First-principles data

Within r2SCAN+rVV10, CsAgPdCl₆ in P312, trigonal is found to have a nearest neighbours (Pd–Cl) of 2.33 Å, a nearest neighbours (Ag–Cl) of 2.71 Å and a nearest neighbours (Cs–Cl) of 3.41 Å.